Simulation summary

crystal	system	theory	clamped-ion C33 [GPa]
Pca2_1 ZrO₂:Mg with 3.12% Mg on the cation sublattice and 1.56% compensating plus 3.12% uncompensated V_O on the O sublattice	fully relaxed, one Zr₃₁MgO₆₁ special quasirandom structure (SQS), single-domain, x_1 along the long axis and x_3 along P, with P referenced to fluorite	r2SCAN+rVV10	412